DFT results

When Cs2OsO3 (space group P63/mmc) is calculated with r²SCAN+rVV10 shifted to the HSE06 gap, the long-wavelength refractive index is 1.77, the electronic contribution to the dielectric constant is 3.13, the index of refraction at 589 nm is 1.81, the birefringence Δn at long wavelengths is 0.065, the 589 nm birefringence is 0.063 and the reciprocal dispersive power is 23. When YNbON2 (space group P1) is calculated with r²SCAN shifted to the HSE06 gap, the long-wavelength refractive index is 2.80, the electronic contribution to the dielectric constant is 7.83, the index of refraction at 589 nm is 3.04, the birefringence Δn at long wavelengths is 0.265, the 589 nm birefringence is 0.350 and the photon energy at which the direct absorption coefficient reaches 1 μm⁻¹ is 2.79 eV.